When the etch step (*O)SiF3 + H(g) → *O• + SiHF3(g) (H• breaking the last Si-O back bond, from the Si side; once the site has reacted with 1 HF) on α-quartz SiO$_2$(0001) surface with 9.7 geminal OH groups per nm² (1.44 nm² cell) is calculated with r2SCAN+rVV10 (remark: not checked against measurements), the E$_{ads}$ of the reactant (negative if bound) is -0.06 eV, the reaction energy ΔE$_r$ (free reactants → free products) is 2.08 eV, the reaction energy from separated reactants to adsorbed products is 1.62 eV and the E$_{des}$ of the gaseous product is 0.46 eV.